r2SCAN+rVV10 gives the (011) surface of PbSnP4N8 (Pc) (remark: may be polar) a surface energy of 1.35 J/m2.
DFT (PBEsol) predicts that an ordered Ta0.5Nb0.5B(113) slab (Amm2) has a surface energy of 3.69 J/m2.
r2SCAN meta-GGA gives the (114) surface of BaLa2Ni6B6C3 (I4/mmm) (no spin) a surface energy of 1.16 J/m2.
r2SCAN meta-GGA predicts that an As24Ga16Ge3HgZn4(012) slab (P2) has a surface energy of 0.78 J/m2.